First-principles data

[r2SCAN+rVV10] ScTe2 (space group C2/m, no. 12): reflectance (450 nm) = 47 %, reflectance (550 nm) = 44 %, reflectance (633 nm) = 44 %, reflectance (650 nm) = 44 %
[DFT (r2SCAN)] Ba2YZn6 (space group P6/mmm, no. 191): reflectance (450 nm) = 47 %, reflectance (550 nm) = 61 %, reflectance (633 nm) = 69 %, reflectance (650 nm) = 69 %
[r2SCAN+rVV10] BaRhPdBi2 (space group P21/m, no. 11): reflectance (450 nm) = 30 %, reflectance (550 nm) = 42 %, reflectance (633 nm) = 51 %, reflectance (650 nm) = 53 %
[DFT (r2SCAN)] Ca3Mg8Zn3 (space group Immm, no. 71): reflectance (450 nm) = 72 %, reflectance (550 nm) = 77 %, reflectance (633 nm) = 80 %, reflectance (650 nm) = 80 %
[DFT (r2SCAN)] Cu3Au4Ga2 (space group C2/m, no. 12): reflectance (450 nm) = 54 %, reflectance (550 nm) = 63 %, reflectance (633 nm) = 73 %, reflectance (650 nm) = 74 %
[DFT (r2SCAN)] Ti2RuCu (space group P4/mmm): reflectance (450 nm) = 46 %, reflectance (550 nm) = 48 %, reflectance (633 nm) = 52 %, reflectance (650 nm) = 53 %
[DFT (r2SCAN)] Ni2Al5 (space group C2/c): reflectance (450 nm) = 63 %, reflectance (550 nm) = 64 %, reflectance (633 nm) = 63 %, reflectance (650 nm) = 63 %
[DFT (r2SCAN)] YScMg2 (space group Fm-3m, no. 225): reflectance (450 nm) = 58 %, reflectance (550 nm) = 49 %, reflectance (633 nm) = 55 %, reflectance (650 nm) = 56 %